TaWMo (space group I4mm); GGA-PBEsol; E_form: -0.15 eV/atom
Ga3AlP3As (space group Cm), +1.5% biaxial strain in the (010) plane; GFN1-xTB (tight binding); volume per atom: 22.9 A^3/atom
HfTe2I2, sheet; r2SCAN meta-GGA; computed band gap: 1.41 eV
Ge5Sn3 (space group P3m1), -3.6% uniaxial strain along [0001]; GGA-PBE; volume per atom: 27.7 A^3/atom
Lu2MgO4 (space group I4/mmm), under 3 GPa; GGA-PBE; volume per atom: 11.7 A^3/atom
SnHfSr2O6 (space group I4/m); SevenNet-l3i5 (machine-learned potential) (remark: without LO-TO splitting); highest Γ-point phonon frequency: 775 1/cm
AlGaTe2, free-standing 2D crystal, both in-plane lattice constants changed by -0.8%; GGA-PBEsol; mean distance to the closest neighbouring atom: 2.566 angstrom; thickness excluding van der Waals radii: 5.077 angstrom; minimum distance from Al to its nearest neighbors: 2.475 angstrom; maximum first-shell bond length around aluminum: 2.658 angstrom
anatase hafnium oxide (space group I41/amd); DFT-LDA; lowest ω_opt(Γ) (< 0 if imaginary): 118.9 1/cm; mean clamped-ion dielectric constant: 4.087; directionally averaged long-wavelength refractive index: 2.022; birefringence Δn (ne − no): -0.022 [observed: HfO2 (phase not stated): electronic permittivity = 4 (refractive index squared), refractive index = 1.95 (infrared)]